Computed values

Task: estimate the DFT (r2SCAN) result for Al2IrCo (space group P4/mmm, tetragonal).
Answer: shortest Co–Al bond length 2.48 Å and shortest Ir–Al bond length 2.58 Å

Q: What does DFT (r2SCAN) give for Er2HoCeN4 (space group P2/m, monoclinic)?
A: The shortest Er–N bond length is 2.42 Å, the shortest Ce–N bond length is 2.45 Å and the shortest Ho–N bond length is 2.45 Å.

Task: estimate the DFT (r2SCAN) result for Sn3GaRh4La2 (space group P-4m2, tetragonal).
Answer: shortest Rh–Sn bond length 2.59 Å, shortest Rh–Ga bond length 2.60 Å and shortest La–Rh bond length 3.41 Å

Q: What does DFT (r2SCAN) give for ReAcK2O6 (space group Fm-3m, cubic)?
A: The shortest Re–O bond length is 1.88 Å, the shortest Ac–O bond length is 2.46 Å and the shortest K–O bond length is 3.08 Å.

Q: What does r2SCAN+rVV10 give for PdTlSe (space group C2/m, monoclinic)?
A: The shortest Pd–Se bond length is 2.46 Å and the shortest Tl–Pd bond length is 2.89 Å.

Task: estimate the DFT (r2SCAN) result for CeNaP2S6 (space group P-1, triclinic).
Answer: shortest P–S bond length 2.01 Å, shortest Na–S bond length 2.86 Å and shortest Ce–S bond length 2.91 Å

Q: What does DFT (r2SCAN) give for Sc8C3O4N (space group R-3m, rhombohedral)?
A: The shortest Sc–C bond length is 2.23 Å, the shortest Sc–N bond length is 2.24 Å and the shortest Sc–O bond length is 2.30 Å.

Task: estimate the DFT (r2SCAN) result for PdLiKF6 (space group P312, trigonal).
Answer: shortest Pd–F bond length 1.92 Å, shortest Li–F bond length 2.04 Å and shortest K–F bond length 2.63 Å

Q: What does DFT (r2SCAN) give for CoNi3Cu2 (space group P-3m1)?
A: The shortest Co–Ni bond length is 2.43 Å and the first-neighbor distance r(Cu–Cu) is 2.48 Å.

Q: What does DFT (r2SCAN) give for CsTaAs2O8 (space group C2/m, monoclinic)?
A: The shortest As–O bond length is 1.63 Å, the shortest Ta–O bond length is 1.95 Å and the shortest Cs–O bond length is 3.14 Å.

Q: What does DFT (r2SCAN) give for Ca2In3Ge2 (space group Cmmm)?
A: The first-neighbor distance r(Ge–Ge) is 2.51 Å, the shortest In–Ge bond length is 2.83 Å, the first-neighbor distance r(In–In) is 2.98 Å and the shortest Ca–Ge bond length is 3.08 Å.

Task: estimate the DFT (r2SCAN) result for Pd7CaTe2 (space group I4/mmm, tetragonal).
Answer: shortest Pd–Te bond length 2.64 Å, shortest Ca–Pd bond length 2.91 Å and first-neighbor distance r(Pd–Pd) 2.91 Å

Task: estimate the DFT (r2SCAN) result for La12Ru3In2 (space group I4/mmm).
Answer: shortest La–Ru bond length 2.97 Å and shortest La–In bond length 3.28 Å

Task: estimate the r2SCAN+U result for Rb2NpP2O8 (space group P-3, trigonal).
Answer: shortest P–O bond length 1.51 Å, shortest Np–O bond length 2.25 Å and shortest Rb–O bond length 2.80 Å

Task: estimate the r2SCAN+U result for NpCaO4 (space group C2/m, monoclinic).
Answer: shortest Np–O bond length 1.94 Å and shortest Ca–O bond length 2.38 Å

Q: What does DFT (r2SCAN) give for GaTi3H (space group Pm-3m, cubic)?
A: The shortest Ti–H bond length is 2.02 Å and the shortest Ti–Ga bond length is 2.85 Å.